## Pd2InGa [Fm-3m]
rev-vdW-DF2 results
N(E) within ~0.2 eV of EF: 0.348 states/eV per atom
⟨vF⟩: 8.932 10⁵ m/s

## Ti3IrRh2 [P4/mmm]
PBEsol+SOC results
N(E) within ~0.2 eV of EF: 1.135 states/eV per atom

## BaMg [Cmcm]
optB88-vdW results
N(E) within ~0.2 eV of EF: 1.106 states/eV per atom
⟨vF⟩: 2.847 10⁵ m/s

## gray antimony (Sb), under +3.38% shear between [1-100] and [0001]
r2SCAN+D3(BJ) results
N(E) within ~0.2 eV of EF: 0.057 states/eV per atom

## ZrAgAl [P-6m2]
r²SCAN results
N(E) within ~0.2 eV of EF: 0.579 states/eV per atom
⟨vF⟩: 4.068 10⁵ m/s
unscreened plasma energy averaged over polarisation directions: 3.829 eV
intraband plasma energy for polarisation parallel to the basal plane: 3.182 eV
bare c-axis plasma frequency ωp,c: 4.871 eV
direction-averaged ρλ: 15.25 10⁻¹⁶ Ω m²

## CrIr3 [Pm-3m], ε_biax = +0.75% in the (110) plane
PBEsol results
N(E) within ~0.2 eV of EF: 0.721 states/eV per atom
⟨vF⟩: 5.581 10⁵ m/s
spin polarization P close to the Fermi level: 41.00 %
highest spin magnetic moment among all atomic sites: 1.670 μB
strain-induced change in total energy: 3.675 meV/atom
⟨σ∥⟩ (tension positive): 5.733 GPa

## trititanium aluminide [Pmmn]
TM results
N(E) within ~0.2 eV of EF: 0.903 states/eV per atom

## SrCa2Au [P4mm]
PBEsol results
N(E) within ~0.2 eV of EF: 0.881 states/eV per atom
⟨vF⟩: 3.623 10⁵ m/s
isotropic shear modulus μ (Hill approximation): 13.85 GPa
E_Hill: 35.27 GPa
c11: 55.29 GPa
c12: 10.96 GPa

## Ti3Al5 [Pmmm]
LDA+SOC results
N(E) within ~0.2 eV of EF: 0.610 states/eV per atom

## LiGeSb [P63mc]
HSE06 results
N(E) within ~0.2 eV of EF: 0.088 states/eV per atom

## Ru2PtAl3 [Cmmm], at 4.5 GPa
HSE03 results
N(E) within ~0.2 eV of EF: 0.160 states/eV per atom

## AuAg2In [P4/mmm]
PBEsol results
N(E) within ~0.2 eV of EF: 0.281 states/eV per atom
⟨vF⟩: 12.06 10⁵ m/s
isotropic shear modulus μ (Hill approximation): 25.96 GPa
E_Hill: 72.45 GPa
c11: 136.9 GPa
c12: 119.0 GPa

## CaAlNi4 [F-43m]
HSEsol results
N(E) within ~0.2 eV of EF: 0.443 states/eV per atom

## RuAgO4 [I-4]
optB86b-vdW results
N(E) within ~0.2 eV of EF: 0.833 states/eV per atom
spin polarization P close to the Fermi level: 32.51 %
highest spin magnetic moment among all atomic sites: 0.275 μB

## NiAs-type cobalt monoantimonide
PBEsol results
N(E) within ~0.2 eV of EF: 0.632 states/eV per atom
⟨vF⟩: 5.052 10⁵ m/s
isotropic shear modulus μ (Hill approximation): 76.16 GPa
E_Hill: 195.9 GPa
c11: 229.8 GPa
c12: 120.4 GPa

## Ru6Ge2Si [P-6]
PBEsol results
N(E) within ~0.2 eV of EF: 0.816 states/eV per atom
isotropic shear modulus μ (Hill approximation): 89.90 GPa
E_Hill: 240.4 GPa
c11: 346.9 GPa
c12: 227.3 GPa
c13: 172.9 GPa